Calculated properties

- amorphous Sb51Ge13S36: r²SCAN+rVV10 (remark: a learned potential made the glass) volumetric mass density 4.829 g/cm^3, Young's modulus E 27.9 GPa, mean coordination number 2.85, mean bond length ⟨d⟩ 2.616 Å, per-atom formation energy -0.0630 eV per atom
- amorphous In7Te76S17: r²SCAN+rVV10 (remark: a learned potential made the glass) volumetric mass density 5.377 g/cm^3, Young's modulus E 20.0 GPa, mean coordination number 2.47, mean bond length ⟨d⟩ 2.732 Å, per-atom formation energy 0.0118 eV per atom
- Al0.37Ta0.35Hf0.28O1.99 glass: r²SCAN+rVV10 (remark: a learned potential made the glass) volumetric mass density 6.882 g/cm^3, Young's modulus E 116 GPa, average cation coordination number 5.44, mean bond length ⟨d⟩ 1.964 Å, per-atom formation energy -3.27 eV per atom
- Si0.75Mg0.25O1.75 glass: r²SCAN+rVV10 (remark: a learned potential made the glass) volumetric mass density 2.466 g/cm^3, Young's modulus E 78.8 GPa, average cation coordination number 4.15, mean bond length ⟨d⟩ 1.734 Å, per-atom formation energy -2.95 eV per atom
- Ta0.66Zr0.34O2.33 glass: r²SCAN+rVV10 (remark: a learned potential made the glass) volumetric mass density 7.170 g/cm^3, Young's modulus E 111 GPa, average cation coordination number 5.98, mean bond length ⟨d⟩ 2.027 Å, per-atom formation energy -3.22 eV per atom
- amorphous Zr67Ir18Ca15: DFT-r2SCAN (remark: a learned potential made the glass) volumetric mass density 7.170 g/cm^3, mean coordination number 12.1, mean bond length ⟨d⟩ 3.200 Å, per-atom formation energy -0.215 eV per atom
- amorphous Al77Hf23 oxynitride with 22% N: r²SCAN+rVV10 (remark: a learned potential made the glass) volumetric mass density 4.996 g/cm^3, Young's modulus E 161 GPa, average cation coordination number 4.76, mean bond length ⟨d⟩ 1.915 Å, per-atom formation energy -2.87 eV per atom
- zirconium silicon oxynitride glass (Si/(Zr+Si) = 0.28, N/(N+O) = 0.32): r²SCAN+rVV10 (remark: a learned potential made the glass) volumetric mass density 4.793 g/cm^3, Young's modulus E 122 GPa, average cation coordination number 5.54, mean bond length ⟨d⟩ 2.052 Å, per-atom formation energy -2.77 eV per atom
- Si0.78B0.1Al0.07Ti0.05O1.92 glass: r²SCAN+rVV10 (remark: a learned potential made the glass) volumetric mass density 2.320 g/cm^3, Young's modulus E 67.9 GPa, average cation coordination number 3.94, mean bond length ⟨d⟩ 1.624 Å, per-atom formation energy -2.94 eV per atom
- Hf0.52Ti0.37Ta0.11O2.06 glass: r²SCAN+rVV10 (remark: a learned potential made the glass) volumetric mass density 7.441 g/cm^3, Young's modulus E 137 GPa, average cation coordination number 6.17, mean bond length ⟨d⟩ 2.042 Å, per-atom formation energy -3.49 eV per atom
- Si0.72Al0.19B0.09O1.86 glass: r²SCAN+rVV10 (remark: a learned potential made the glass) volumetric mass density 2.287 g/cm^3, Young's modulus E 70.0 GPa, average cation coordination number 3.93, mean bond length ⟨d⟩ 1.625 Å, per-atom formation energy -2.95 eV per atom
- As0.5Se0.31Ge0.14Sb0.05 glass: r²SCAN+rVV10 (remark: a learned potential made the glass) volumetric mass density 4.736 g/cm^3, Young's modulus E 26.1 GPa, mean coordination number 2.85, mean bond length ⟨d⟩ 2.476 Å, per-atom formation energy -0.0152 eV per atom